cubic KTaO3 [Pm-3m, No. 221], cubic perovskite, uniaxial tension along [110], lateral stresses relaxed by r2SCAN (remark: run without spin, though a magnetic state lies lower at the highest stress) => K-O bond length (most elongated bond of this type) under a tensile strain of 0% 2.822 Å